{"formula": "orthorhombic Mg₃ZnSeS₂Te", "sg": "Fmm2", "xc": "DFT-PBEsol", "hole eff. mass (directional harmonic avg.) [m₀]": 0.624, "relative energy vs. the Pmm2 ordering with 57% heteroatomic pairs [meV/atom]": -10.59}
{"formula": "monoclinic Li₂CoCrO₄", "sg": "C2/m", "case": "+1% uniaxial strain along [001]", "xc": "DFT-PBEsol", "maximum site-projected spin moment [μ_B]": 2.590, "E(ε) − E(0) [meV/atom]": 0.614, "tension-positive uniaxial stress [GPa]": 2.682}